{"compound": "low-density a-InGaZnO4 (ρ = 5.53 g/cm³)", "system": "Zn atom (with a share of the trapped electrons; neighbours O at 1.92, 1.97 and 2.01 Å; nearest metal In at 2.70 Å; 4.62 Å from the defect) at interstitial H (charge -1; as a hydroxyl; nearest metals In at 2.5 Å, In at 2.7 Å, Ga at 2.9 Å, In at 3.0 Å and Ga at 3.0 Å)", "method": "DFT-r2SCAN", "remark": "such values missed their lab check; a learned potential made the glass; it may ionize in a larger cell; metals trap two of the electrons, and in HSE06 such forms are almost never as stable as charge +1", "⁶⁷Zn C_Q [MHz]": 19.3, "η_Q": 0.42}
{"compound": "the gas-phase dissociative ionization e⁻ + SeMe(NHMe) → SeMe + NHMe⁺ (rearranged) + 2 e⁻", "method": "B2GP-PLYP-D3(BJ)//ωB97X-D3(BJ)", "remark": "not checked against measurements", "thermodynamic energy threshold E_thr at 0 K [eV]": 8.14}
{"compound": "dissociation of adsorbed CHNH2 into adsorbed CNH2 and an adsorbed H atom on Ni-terminated δ-Ni2Si(100) (axes b < a < c)", "method": "r2SCAN+rVV10//rev-vdW-DF2", "remark": "the same calculation in rev-vdW-DF2 missed its lab check", "forward activation barrier from the adsorbed reactant [eV]": 0.81}
{"compound": "the gas-phase reaction AlCl2(hfac) → AlCl2 + hfac", "system": "hfac: hexafluoroacetylacetonato", "method": "a collision-limit estimate on r2SCAN-D4//PBE0-D3(BJ)", "remark": "not checked against measurements", "log10 of the upper-bound first-order rate constant (s⁻¹) in the high-pressure limit at 200 °C": -40.7, "log10 of the upper-bound first-order rate constant (s⁻¹) in the high-pressure limit at 300 °C": -29.8, "log10 of the upper-bound first-order rate constant (s⁻¹) in the high-pressure limit at 400 °C": -22.2}
{"compound": "amorphous InGaZnO_x (In/Ga/Zn molar ratio 1/1/4)", "system": "O atom (neighbours Ga at 1.85 Å (which has 4 O), Ga at 1.85 Å (3 O), Zn at 1.98 Å (5 O); 3.0 Å from the defect) at an O vacancy (charge +1; the missing O was bonded to 1 Ga and 2 Zn; nearest metals Ga at 1.8 Å, Zn at 2.0 Å, Zn at 2.3 Å, Zn at 3.1 Å and Zn at 3.1 Å)", "method": "DFT-r2SCAN", "remark": "a learned potential made the glass; this form is never the stable one in HSE06", "s-like net spin within the atom's PAW radius [electrons]": 0.005, "n_p↑ − n_p↓ within the atomic PAW sphere [electrons]": 0.044}
{"compound": "cubic molybdenum", "space_group": "Im-3m, no. 229", "system": "under uniaxial tension along [110], all other stress components relaxed", "method": "DFT-PBEsol", "true stress at 15% elongation [GPa]": 33.4, "true stress at 17.5% elongation [GPa]": 37.0, "true stress at 20% elongation [GPa]": 39.7}
{"compound": "hydroxylated monoclinic HfO2(-111), with 2.3 terminal OH and 2.3 bridging OH per nm²", "system": "C atom (in C6H17HfN2O; bonded to 3 H and C; one of 2 alike) of the adsorbed product of the step O-Hf(NEtMe)3* + H2O → O-Hf(NEtMe)2(OH)* + HNEtMe (earlier: Hf(NEtMe)4 binds at O-H and loses NEtMe as HNEtMe), coverage 0.76 per nm²", "method": "r2SCAN ΔSCF on r2SCAN+rVV10 geometries", "remark": "not checked against measurements; the product may have lower forms", "BE(C 1s) − BE(C 1s of C bonded to 3 H and one C in Hf(NEtMe)4 gas) [eV]": -0.10, "initial-state part of the C 1s shift (relative to C bonded to 3 H and C in gaseous Hf(NEtMe)4) [eV]": 0.55, "final-state (screening) part of the C 1s shift (relative to C bonded to 3 H and C in gaseous Hf(NEtMe)4) [eV]": -0.65}
{"compound": "AlH(N(CH3)3)* dissociation to Al(N(CH3)3)* and H* on the Pt(111) surface", "method": "rev-vdW-DF2", "remark": "the saddle is mainly another motion than the bond's breaking", "TS Al···H distance (bond cleavage) [Å]": 1.63, "rigid-slab imaginary frequency at the first-order saddle point, given as a positive number [cm^-1]": 135, "Bader charge on the adsorbate in the transition state (net) [e]": 1.54, "ZPE(TS) − ZPE(reactant state) [eV]": -0.02}